Calculated properties

[r²SCAN+rVV10] clean (111) surface of copper, reaction benzotriazole → C6H5N3* (with its ring open), 0.88 nm² cell: atoms-in-molecules (AIM) charge of the reacting Cu atom at the transition state = 0.20 e
[B2GP-PLYP-D3(BJ)//ωB97X-D3(BJ)] gaseous Mo(OMe), name: methoxomolybdenum (remark: not checked against measurements): vertical IE = 7.26 eV, adiabatic ionization potential = 7.03 eV, vertical electron affinity EA_v = 0.56 eV, EA_adiab = 0.62 eV, VDE of the anion = 0.64 eV